DFT results

At the DFT (r2SCAN) level, OsNaRb2O6 (P4mm, tetragonal) (remark: the magnetic order is undecided) shows a maximum local moment m_max of 0.93 Bohr magnetons, a μ_0M_s of 0.07 T and an energy advantage of parallel spin alignment over the best alternative arrangement of 0.0 meV per magnetic atom.
According to DFT-PBE, CrTlS2 (Cm, monoclinic) has a maximum local moment m_max of 2.58 Bohr magnetons, a μ_0M_s of 0.00 T and an energy advantage of parallel spin alignment over the best alternative arrangement of -8 meV per magnetic atom. Experiment gives CrTlS2 (phase not stated) a saturation moment per atom of 0.497 μB (powder, 3 K).
According to DFT-PBE, MnC2O5 (Fdd2) has a maximum local moment m_max of 3.93 Bohr magnetons, a μ_0M_s of 0.00 T and an energy advantage of parallel spin alignment over the best alternative arrangement of -17 meV per magnetic atom.
According to r2SCAN+U+rVV10, VCuBr4 (P-1, triclinic) has a maximum local moment m_max of 1.95 Bohr magnetons, a μ_0M_s of 0.16 T and an energy advantage of parallel spin alignment over the best alternative arrangement of 9.4 meV per magnetic atom.
According to r2SCAN+U+rVV10, La2MnGaO6 (P21/c) (remark: the magnetic order is undecided) has a maximum local moment m_max of 3.35 Bohr magnetons, a μ_0M_s of 0.00 T and an energy advantage of parallel spin alignment over the best alternative arrangement of 0.0 meV per magnetic atom.
According to DFT (r2SCAN), BeMnB (Cmcm, orthorhombic) has a maximum local moment m_max of 0.23 Bohr magnetons, a μ_0M_s of 0.00 T, a magnitude of the spin polarization at the Fermi level of 0.0 % and an energy advantage of parallel spin alignment over the best alternative arrangement of -2.7 meV per magnetic atom.
At the r2SCAN+U level, FeS2O6F2 (C2) shows a maximum local moment m_max of 3.50 Bohr magnetons, a μ_0M_s of 0.00 T and an energy advantage of parallel spin alignment over the best alternative arrangement of -2 meV per magnetic atom.
According to DFT (r2SCAN), Cu2Na3O4 (P21/c, monoclinic) has a maximum local moment m_max of 0.59 Bohr magnetons, a μ_0M_s of 0.00 T and an energy advantage of parallel spin alignment over the best alternative arrangement of -12 meV per magnetic atom.
According to r2SCAN+U, Co2O5P (Imma, orthorhombic) has a maximum local moment m_max of 2.48 Bohr magnetons and a μ_0M_s of 0.68 T.
According to DFT (r2SCAN), TlAgF6 (R-3) has a maximum local moment m_max of 0.95 Bohr magnetons, a μ_0M_s of 0.00 T and an energy advantage of parallel spin alignment over the best alternative arrangement of -14 meV per magnetic atom.
At the r2SCAN+rVV10 level, Cr3Si11O16Se9 (R-3m, rhombohedral) shows a maximum local moment m_max of 2.89 Bohr magnetons, a μ_0M_s of 0.00 T and an energy advantage of parallel spin alignment over the best alternative arrangement of -27 meV per magnetic atom.
At the DFT (r2SCAN) level, CoReTaGe (F-43m, cubic) shows a maximum local moment m_max of 1.36 Bohr magnetons, a μ_0M_s of 0.00 T, a magnitude of the spin polarization at the Fermi level of 0.0 % and an energy advantage of parallel spin alignment over the best alternative arrangement of -2 meV per magnetic atom.
At the DFT-PBE level, Mn3In2O8 (C2) shows a maximum local moment m_max of 3.12 Bohr magnetons, a μ_0M_s of 0.23 T and an energy advantage of parallel spin alignment over the best alternative arrangement of -65 meV per magnetic atom.
At the r2SCAN+rVV10 level, RuOF3 (Cmc21, orthorhombic) shows a maximum local moment m_max of 1.19 Bohr magnetons, a μ_0M_s of 0.00 T and an energy advantage of parallel spin alignment over the best alternative arrangement of -239 meV per magnetic atom.
At the hybrid DFT (HSE06) level, VFeLi2O4 (Imm2, orthorhombic) shows a maximum local moment m_max of 3.98 Bohr magnetons, a μ_0M_s of 0.00 T and an energy advantage of parallel spin alignment over the best alternative arrangement of -110 meV per magnetic atom.
According to r2SCAN+U, Mn2CuF6 (Cmc21, orthorhombic) has a maximum local moment m_max of 4.15 Bohr magnetons, a μ_0M_s of 0.91 T and an energy advantage of parallel spin alignment over the best alternative arrangement of 11.2 meV per magnetic atom.
According to r2SCAN+U, Mo2FeCdO8 (P2, monoclinic) has a maximum local moment m_max of 3.44 Bohr magnetons, a μ_0M_s of 0.00 T and an energy advantage of parallel spin alignment over the best alternative arrangement of -1.5 meV per magnetic atom.
According to r2SCAN+U, ZrMnRbF7 (Cmcm, orthorhombic) (remark: the magnetic order is undecided) has a maximum local moment m_max of 4.30 Bohr magnetons, a μ_0M_s of 0.00 T and an energy advantage of parallel spin alignment over the best alternative arrangement of 0.0 meV per magnetic atom.
At the r2SCAN+U+rVV10 level, Mn4AsBr5 (C2/m, monoclinic) shows a maximum local moment m_max of 4.48 Bohr magnetons, a μ_0M_s of 0.00 T and an energy advantage of parallel spin alignment over the best alternative arrangement of -46 meV per magnetic atom.
According to DFT (r2SCAN), ZnMnSrGe2 (I-4m2, tetragonal) has a maximum local moment m_max of 3.83 Bohr magnetons, a μ_0M_s of 0.45 T, a magnitude of the spin polarization at the Fermi level of 41 % and an energy advantage of parallel spin alignment over the best alternative arrangement of 9.8 meV per magnetic atom.
According to DFT-PBEsol, SnIn2Co3 (P6/mmm, hexagonal) (remark: the magnetic order is undecided) has a maximum local moment m_max of 0.57 Bohr magnetons, a μ_0M_s of 0.19 T, a magnitude of the spin polarization at the Fermi level of 79 % and an energy advantage of parallel spin alignment over the best alternative arrangement of 2 meV per magnetic atom.
At the r2SCAN+U+rVV10 level, CrC2O4·2H2O (I222, orthorhombic) shows a maximum local moment m_max of 3.16 Bohr magnetons, a μ_0M_s of 0.00 T and an energy advantage of parallel spin alignment over the best alternative arrangement of -6 meV per magnetic atom.
At the r2SCAN+rVV10 level, Ti6ScCl16 (P-3m1, trigonal) (remark: the magnetic order is undecided) shows a maximum local moment m_max of 0.72 Bohr magnetons, a μ_0M_s of 0.02 T, a magnitude of the spin polarization at the Fermi level of 98 % and an energy advantage of parallel spin alignment over the best alternative arrangement of -12 meV per magnetic atom.
According to DFT (r2SCAN), Cu3Sr2O4Br2 (I4/mmm, tetragonal) has a maximum local moment m_max of 0.66 Bohr magnetons.
According to DFT (r2SCAN), ThFe4As2 (P42/mnm) has a maximum local moment m_max of 2.76 Bohr magnetons, a μ_0M_s of 1.06 T, a magnitude of the spin polarization at the Fermi level of 50 % and an energy advantage of parallel spin alignment over the best alternative arrangement of 55 meV per magnetic atom.
At the DFT-PBE level, FeRh8 (P-3m1) shows a maximum local moment m_max of 2.75 Bohr magnetons, a μ_0M_s of 0.00 T, a magnitude of the spin polarization at the Fermi level of 0.0 % and an energy advantage of parallel spin alignment over the best alternative arrangement of -2 meV per magnetic atom.
At the DFT (r2SCAN) level, RuIn6O12 (R-3, rhombohedral) (remark: the magnetic order is undecided) shows a maximum local moment m_max of 1.05 Bohr magnetons, a μ_0M_s of 0.10 T and an energy advantage of parallel spin alignment over the best alternative arrangement of 2 meV per magnetic atom.
According to DFT-PBE, MnCa2As2 (Ibam, orthorhombic) has a maximum local moment m_max of 3.41 Bohr magnetons, a μ_0M_s of 0.00 T and an energy advantage of parallel spin alignment over the best alternative arrangement of -429 meV per magnetic atom.
According to r2SCAN+rVV10, ReF4 (I4/mmm) has a maximum local moment m_max of 1.33 Bohr magnetons, a μ_0M_s of 0.00 T and an energy advantage of parallel spin alignment over the best alternative arrangement of -178.8 meV per magnetic atom.
According to DFT (r2SCAN), Mn3Ni4Al (P4/mmm) has a maximum local moment m_max of 3.78 Bohr magnetons, a μ_0M_s of 1.71 T, a magnitude of the spin polarization at the Fermi level of 21 % and an energy advantage of parallel spin alignment over the best alternative arrangement of 44 meV per magnetic atom.
According to DFT (r2SCAN), Ta2UB6 (P6/mmm, hexagonal) has a maximum local moment m_max of 1.01 Bohr magnetons, a μ_0M_s of 0.15 T, a magnitude of the spin polarization at the Fermi level of 28 % and an energy advantage of parallel spin alignment over the best alternative arrangement of 7 meV per magnetic atom.
According to DFT (r2SCAN), Mn3Ca2Si5N10 (P1, triclinic) has a maximum local moment m_max of 3.92 Bohr magnetons, a μ_0M_s of 0.00 T and an energy advantage of parallel spin alignment over the best alternative arrangement of -204 meV per magnetic atom.